DFT results

1. HfWTi2C4 in C2/m, no. 12, sheared by +1.8% between the [100] and [010] axes: SevenNet-0 (machine-learned potential) strain energy 1.620 meV atom⁻¹, shearing stress (τ) 2.658 GPa
2. In2CO in P3m1, no. 156: DFT (LDA) average DOS within approximately ±0.2 eV of the Fermi level 0.200 states/eV per atom, average Fermi velocity 4.059 10⁵ m/s
3. spinel MgGa2O4: SCAN cell volume per atom 10 Å^3/atom
4. TiSSe in P-3m1, no. 164: rev-vdW-DF2 average DOS within approximately ±0.2 eV of the Fermi level 0.295 states/eV per atom, Hill shear modulus 28.99 GPa, Young's modulus (Voigt–Reuss–Hill average) 69.94 GPa, elastic stiffness coefficient c11 127.1 GPa, elastic stiffness coefficient c12 26.30 GPa, elastic stiffness coefficient c13 13.24 GPa
5. Mg2TiSnO6 in R3: MACE-MPA-0 (machine-learned potential) bulk modulus B 153 GPa
6. SiGe in Cm, +1.6% biaxial strain in the (001) plane: DFT-PBE lattice parameter a 20.54 Å, cell parameter along the b axis 4.035 Å, c 6.978 Å, theoretical density 3.689 g/cc, avg. NN distance rNN 2.424 Å, d_min(Si–first shell) 2.380 Å
7. Sb8Se3Te in P3m1, no. 156, -2.4% isotropic strain within the (0001) plane: PET-OMat-S (machine-learned potential) (remark: doubtful: it relaxed to a cell whose proportions differ from the given one's by over 8%) cell volume per atom 29 Å^3/atom
8. SnCd2Se2Te in P3m1, at 6 GPa: DFT-PBEsol lattice parameter a 4.046 Å, c 9.786 Å, theoretical density 7.529 g/cc, avg. NN distance rNN 2.811 Å, d_min(Se–first shell) 2.765 Å, distance from Se to its farthest first-shell neighbor 2.872 Å